{"formula": "K4Au4Se7S", "sg": "Imm2", "xc": "v2-sregTM", "electron band mass [mₑ]": 0.67}
{"formula": "NbW₄Mo", "sg": "P3m1", "case": "neutral tungsten vacancy (next to 8 W), relative to the pure elements, supercell of 36 atoms", "xc": "r2SCAN", "defect formation energy [eV]": 4.52}